{"formula": "CCHC(O)CHCCHC adsorbed on the Ru(0001) surface", "xc": "rev-vdW-DF2", "net QTAIM charge on the adsorbate [e]": -1.71, "ΔΦ (after minus before adsorption) at one adsorbate per 1.02 nm² [eV]": -0.33, "highest harmonic wavenumber of the adsorbate [1/cm]": 3053}
{"formula": "SiCl2SiCl3 on Si-terminated Mo3Si(110)", "xc": "rev-vdW-DF2", "net QTAIM charge on the adsorbate [e]": -0.54, "ΔΦ (after minus before adsorption) at one adsorbate per 1.35 nm² [eV]": 0.40, "highest harmonic wavenumber of the adsorbate [1/cm]": 541}
{"formula": "HfBr4/α-cristobalite SiO2(101), surface groups: 2.4 OSiMe3 nm⁻² + 2.4 OH nm⁻²", "case": "intact molecule, surface coverage 0.61 nm^-2", "xc": "r2SCAN+rVV10", "remark": "distant slab atoms move, so it may depend on the cell's size; one of several forms of this termination", "net atoms-in-molecules (Bader) charge on the adsorbate [e]": 0.03, "vacuum level shift ΔE_vac due to adsorption [eV]": 0.50}
{"formula": "CpH adsorbed on Rh(111) precovered with 7.9 CO per nm²", "case": "1.01 nm² cell", "xc": "rev-vdW-DF2", "net QTAIM charge on the adsorbate [e]": 0.17, "change in surface work function after adsorption [eV]": -0.80, "highest harmonic wavenumber of the adsorbate [1/cm]": 3122}
{"formula": "SiMe3Cl adsorbed on amorphous Al2O3 with 7.2 F per nm²", "case": "intact molecule, surface coverage 0.90 nm^-2", "xc": "r2SCAN+rVV10", "remark": "one small patch, and a learned potential made the glass; the surface is metastable, as it has a lower form", "net atoms-in-molecules (Bader) charge on the adsorbate [e]": 0.05, "vacuum level shift ΔE_vac due to adsorption [eV]": -1.15}
{"formula": "CH3C(N)NCH2O adsorbed on the Cu(111) surface", "xc": "rev-vdW-DF2", "net QTAIM charge on the adsorbate [e]": -1.39, "ΔΦ (after minus before adsorption) at one adsorbate per 0.9 nm² [eV]": -0.71, "highest harmonic wavenumber of the adsorbate [1/cm]": 3059}
{"formula": "AlH(CH3)2F adsorbate on the Al/Ir-terminated IrAl(110) facet", "xc": "rev-vdW-DF2", "remark": "a bond is so stretched that an adsorbate may be little more than its pieces; some starts fell apart, so it may be short-lived", "net QTAIM charge on the adsorbate [e]": 0.07, "ΔΦ (after minus before adsorption) at one adsorbate per 1.02 nm² [eV]": -0.35, "highest harmonic wavenumber of the adsorbate [1/cm]": 3014}
{"formula": "BO adsorbed on the Mo(321) surface", "xc": "rev-vdW-DF2", "net QTAIM charge on the adsorbate [e]": -1.02, "ΔΦ (after minus before adsorption) at one adsorbate per 1.11 nm² [eV]": 0.15, "highest harmonic wavenumber of the adsorbate [1/cm]": 1056}
{"formula": "atomic Cl adsorbed on Al-terminated θ-CuAl2(001) precovered with 5.5 Cl per nm²", "case": "in-plane cell area 1.46 nm²", "xc": "rev-vdW-DF2", "net QTAIM charge on the adsorbate [e]": -0.82, "change in surface work function after adsorption [eV]": 0.02, "highest harmonic wavenumber of the adsorbate [1/cm]": 234}
{"formula": "cyclo[C(CH2CH3)(SiI2)CHCHCHCH] adsorbed on RuSi(110) (CsCl structure) with mixed Ru/Si termination", "xc": "rev-vdW-DF2", "net QTAIM charge on the adsorbate [e]": 0.09, "ΔΦ (after minus before adsorption) at one adsorbate per 1.7 nm² [eV]": -0.66, "highest harmonic wavenumber of the adsorbate [1/cm]": 3127}
{"formula": "COOH adsorbed on the Ir(111) surface", "xc": "rev-vdW-DF2", "net QTAIM charge on the adsorbate [e]": -0.24, "ΔΦ (after minus before adsorption) at one adsorbate per 1.03 nm² [eV]": -0.10, "highest harmonic wavenumber of the adsorbate [1/cm]": 3569}
{"formula": "O2 on freestanding 1L-MoS2", "case": "intact molecule, surface coverage 0.72 nm^-2", "xc": "r2SCAN+rVV10", "net atoms-in-molecules (Bader) charge on the adsorbate [e]": -0.01, "vacuum level shift ΔE_vac due to adsorption [eV]": -0.02, "absolute net spin population of the adsorbate from Hirshfeld analysis [Bohr magnetons]": 1.99}